Calculated properties

tetragonal Sr$_{4}$MgO$_{5}$ (#139) | GGA-PBEsol | elastic constant C$_{13}$: 49.35 GPa | elastic constant C$_{33}$: 179.3 GPa | elastic constant C$_{44}$: 55.70 GPa | isotropic Poisson ratio (VRH): 0.237 | polycrystalline P-wave velocity: 5.996 km/s | transverse elastic wave velocity in the polycrystal: 3.520 km/s
tetragonal Hf$_{2}$AgIn (#123) | GGA-PBEsol | elastic constant C$_{13}$: 100.5 GPa | elastic constant C$_{33}$: 160.5 GPa | elastic constant C$_{44}$: 77.81 GPa | direction-averaged Drude plasma frequency: 4.578 eV | basal-plane Drude plasma energy ħω_p: 4.971 eV | c-axis Drude plasma frequency: 3.669 eV
trigonal TlGeSbI6 (P312, no. 149) | GGA-PBEsol | elastic constant C$_{13}$: 11.59 GPa | elastic constant C$_{33}$: 15.04 GPa | elastic constant C$_{44}$: 6.95 GPa | isotropic Poisson ratio (VRH): 0.347 | polycrystalline P-wave velocity: 2.058 km/s | transverse elastic wave velocity in the polycrystal: 0.997 km/s
tetragonal YAgS$_{2}$ (#113) | GGA-PBEsol | elastic constant C$_{13}$: 51.13 GPa | elastic constant C$_{33}$: 95.20 GPa | elastic constant C$_{44}$: 32.36 GPa | isotropic Poisson ratio (VRH): 0.299 | polycrystalline P-wave velocity: 4.715 km/s | transverse elastic wave velocity in the polycrystal: 2.525 km/s
rhombohedral RbLi2As (R-3m, no. 166) | GGA-PBEsol | elastic constant C$_{13}$: 0.37 GPa | elastic constant C$_{33}$: 34.77 GPa | elastic constant C$_{44}$: 5.31 GPa | isotropic Poisson ratio (VRH): 0.215
tetragonal Ti$_{2}$TaBi (#123) | GGA-PBEsol | elastic constant C$_{13}$: 82.24 GPa | elastic constant C$_{33}$: 227.9 GPa | elastic constant C$_{44}$: 74.25 GPa | isotropic Poisson ratio (VRH): 0.279 | polycrystalline P-wave velocity: 4.522 km/s | transverse elastic wave velocity in the polycrystal: 2.504 km/s
tetragonal PbGaAlS$_{4}$ (#125) | GGA-PBEsol | elastic constant C$_{13}$: 21.69 GPa | elastic constant C$_{33}$: 116.0 GPa | elastic constant C$_{44}$: 21.76 GPa | isotropic Poisson ratio (VRH): 0.271 | polycrystalline P-wave velocity: 4.032 km/s | transverse elastic wave velocity in the polycrystal: 2.261 km/s
tetragonal LiCd$_{2}$GaS$_{4}$ (#121) | HSE03 | elastic constant C$_{13}$: 44.27 GPa | elastic constant C$_{33}$: 67.83 GPa | elastic constant C$_{44}$: 31.14 GPa | isotropic Poisson ratio (VRH): 0.320 | polycrystalline P-wave velocity: 4.487 km/s | transverse elastic wave velocity in the polycrystal: 2.309 km/s
tetragonal Cd$_{2}$AgAlTe$_{4}$ (#121) | GGA-PBEsol | elastic constant C$_{13}$: 39.14 GPa | elastic constant C$_{33}$: 57.02 GPa | elastic constant C$_{44}$: 21.40 GPa | isotropic Poisson ratio (VRH): 0.346 | polycrystalline P-wave velocity: 3.424 km/s | transverse elastic wave velocity in the polycrystal: 1.661 km/s
BaAg2Ga (R-3m) | GGA-PBEsol | elastic constant C$_{13}$: 22.83 GPa | elastic constant C$_{33}$: 65.49 GPa | elastic constant C$_{44}$: 10.35 GPa | direction-averaged Drude plasma frequency: 5.015 eV | basal-plane Drude plasma energy ħω_p: 5.903 eV | direction-averaged ρλ: 15.20 10⁻¹⁶ Ω m²
trigonal Mg$_{2}$HgZn$_{3}$Se$_{6}$ (#156) | GGA-PBEsol | elastic constant C$_{13}$: 37.10 GPa | elastic constant C$_{33}$: 99.38 GPa | elastic constant C$_{44}$: 16.08 GPa | isotropic Poisson ratio (VRH): 0.342 | polycrystalline P-wave velocity: 3.966 km/s | transverse elastic wave velocity in the polycrystal: 1.943 km/s
Cs2TeN2 (R-3m) | AM05 | elastic constant C$_{13}$: 5.65 GPa | elastic constant C$_{33}$: 28.89 GPa | elastic constant C$_{44}$: 6.67 GPa | isotropic Poisson ratio (VRH): 0.267 | polycrystalline P-wave velocity: 2.272 km/s | transverse elastic wave velocity in the polycrystal: 1.282 km/s
tetragonal MgScTa (#107) | GGA-PBEsol | elastic constant C$_{13}$: 40.81 GPa | elastic constant C$_{33}$: 131.1 GPa | elastic constant C$_{44}$: 46.50 GPa | direction-averaged Drude plasma frequency: 2.792 eV | basal-plane Drude plasma energy ħω_p: 3.095 eV | c-axis Drude plasma frequency: 2.059 eV
tetragonal CdAgCu (#107) | GGA-PBEsol | elastic constant C$_{13}$: 108.2 GPa | elastic constant C$_{33}$: 122.3 GPa | elastic constant C$_{44}$: 65.09 GPa | direction-averaged Drude plasma frequency: 8.912 eV | basal-plane Drude plasma energy ħω_p: 9.149 eV | c-axis Drude plasma frequency: 8.416 eV
tetragonal Ta$_{2}$AuAl (#123) | GGA-PBEsol | elastic constant C$_{13}$: 147.6 GPa | elastic constant C$_{33}$: 263.9 GPa | elastic constant C$_{44}$: 121.6 GPa | direction-averaged Drude plasma frequency: 4.641 eV | basal-plane Drude plasma energy ħω_p: 5.450 eV | c-axis Drude plasma frequency: 2.283 eV
tetragonal Pt$_{2}$PdGa (#123) | HSE06 | elastic constant C$_{13}$: 183.2 GPa | elastic constant C$_{33}$: 253.4 GPa | elastic constant C$_{44}$: 71.86 GPa | isotropic Poisson ratio (VRH): 0.371 | polycrystalline P-wave velocity: 4.220 km/s | transverse elastic wave velocity in the polycrystal: 1.913 km/s
hexagonal KCdP (#194) | PBEsol+D3(BJ) | elastic constant C$_{13}$: 14.89 GPa | elastic constant C$_{33}$: 33.27 GPa | elastic constant C$_{44}$: 20.06 GPa | isotropic Poisson ratio (VRH): 0.220 | polycrystalline P-wave velocity: 4.253 km/s | transverse elastic wave velocity in the polycrystal: 2.549 km/s
Sr2Sc (R-3m) | HSE06 | elastic constant C$_{13}$: 12.01 GPa | elastic constant C$_{33}$: 27.39 GPa | elastic constant C$_{44}$: 7.59 GPa | isotropic Poisson ratio (VRH): 0.339 | polycrystalline P-wave velocity: 2.982 km/s | transverse elastic wave velocity in the polycrystal: 1.472 km/s
rhombohedral Sc$_{2}$Se$_{3}$ (scandium sesquiselenide) (#167) | GGA-PBEsol | elastic constant C$_{13}$: 55.06 GPa | elastic constant C$_{33}$: 112.7 GPa | elastic constant C$_{44}$: 37.74 GPa | isotropic Poisson ratio (VRH): 0.318 | polycrystalline P-wave velocity: 4.901 km/s | transverse elastic wave velocity in the polycrystal: 2.531 km/s
rhombohedral Ga$_{4}$AlP$_{3}$As$_{2}$ (#160) | GGA-PBEsol | elastic constant C$_{13}$: 38.10 GPa | elastic constant C$_{33}$: 159.7 GPa | elastic constant C$_{44}$: 41.94 GPa | isotropic Poisson ratio (VRH): 0.249 | hardness (Vickers, empirical estimate): 7.181 GPa | polycrystalline P-wave velocity: 5.749 km/s
rhombohedral Ti$_{2}$Pd$_{2}$GeSi (#160) | GGA-PBEsol | elastic constant C$_{13}$: 100.2 GPa | elastic constant C$_{33}$: 263.1 GPa | elastic constant C$_{44}$: 51.22 GPa | isotropic Poisson ratio (VRH): 0.332 | polycrystalline P-wave velocity: 5.849 km/s | transverse elastic wave velocity in the polycrystal: 2.936 km/s
tetragonal LaYCdZn (#99) | GGA-PBEsol | elastic constant C$_{13}$: 49.22 GPa | elastic constant C$_{33}$: 72.82 GPa | elastic constant C$_{44}$: 34.24 GPa | direction-averaged Drude plasma frequency: 3.145 eV | basal-plane Drude plasma energy ħω_p: 2.903 eV | c-axis Drude plasma frequency: 3.581 eV
tetragonal Zr$_{2}$WNi (#123) | GGA-PBEsol | elastic constant C$_{13}$: 115.6 GPa | elastic constant C$_{33}$: 212.5 GPa | elastic constant C$_{44}$: 51.40 GPa | isotropic Poisson ratio (VRH): 0.357 | polycrystalline P-wave velocity: 4.671 km/s | transverse elastic wave velocity in the polycrystal: 2.202 km/s
tetragonal YMn2Ga2C (P4/mmm, no. 123) | GGA-PBEsol | elastic constant C$_{13}$: 82.78 GPa | elastic constant C$_{33}$: 224.8 GPa | elastic constant C$_{44}$: 105.6 GPa | largest local magnetic moment (spin contribution): 0.884 Bohr magnetons | isotropic Poisson ratio (VRH): 0.219 | polycrystalline P-wave velocity: 6.569 km/s